Calculated properties

[r2SCAN] Cd2Mg2S3Te [Pm, #6]: E_form = -1.03 eV per atom
[RPA@r2SCAN] BeFH [I2_12_12_1, #24]: mixing energy relative to BeH2 and BeF2 in the I-42d structure = 53.13 meV atom⁻¹
[PBEsol] Na5Ge2 [R-3m]: E_form = -0.05 eV per atom
[TM] PdNiIn3 [P3m1]: density of electronic states g(E) within roughly 0.2 eV on either side of the Fermi level = 0.314 states/eV per atom
[PBEsol] titanium vanadium carbide TiVC [P2_1/m, #11] (remark: without LO-TO splitting): highest Γ-point phonon frequency = 704 1/cm
[HSE06] MgAgAs-type AuScSn: computed minimum direct band gap = 1.726 eV
[r2SCAN] intermetallic YV2Ga2 [I4/mmm, #139]: lowest zone-center optical phonon frequency (negative if imaginary) = 141.0 1/cm
[RPA@r2SCAN] AgHSe [Aem2, #39]: E_form = -0.03 eV per atom
[r2SCAN] Mg4STe3 [P-43m, #215]: electron effective mass m* = 0.25 m_e
[r2SCAN] F6Li8S [R-3, #148]: computed minimum direct band gap = 5.648 eV
[Stillinger-Weber (force field)] cadmium mercury telluride Cd3HgTe4 [R3m, #160], uniaxial strain ε = +1.5% along [1-100]: lowest zone-center optical phonon frequency (negative if imaginary) = 31.37 1/cm
[PET-OMAD-S (machine-learned potential)] calcite BLuO3: Voigt–Reuss–Hill shear modulus = 31.45 GPa, Young's modulus E in the Hill approximation = 86.17 GPa, elastic tensor component C11 = 184.3 GPa, elastic tensor component C12 = 91.06 GPa, elastic tensor component C13 = 88.18 GPa, elastic tensor component C33 = 119.0 GPa
[PBEsol] MgCd2Zn2S5 [R3m]: E_form = -0.85 eV per atom
[HSE06] Lu2S [P4/nmm]: density of electronic states g(E) within roughly 0.2 eV on either side of the Fermi level = 0.469 states/eV per atom
[PBEsol] Rb2KTlI4 [P2/m]: lowest zone-center optical phonon frequency (negative if imaginary) = 21.99 1/cm
[HISS+SOC] TiPdAuIn [F-43m], on the lattice of TiPdCuIn: computed bandgap = 0.00 eV